DFT results

## single Si adatom on bare C54-TiSi2(001)
r2SCAN+rVV10 results
remark: the thin slab distorts; the surface is metastable, as it has a lower form
shortest distance to an Si atom at the transition state of the lowest-barrier hop: 2.25 Å
adatom height at the transition state of the easiest hop, relative to the clean surface's outermost atom: 1.75 Å
net atomic charge from Bader analysis at the saddle of the easiest hop: -0.06 e
absolute Hirshfeld spin moment of the adatom at the saddle point of the easiest hop: 0.00 Bohr magnetons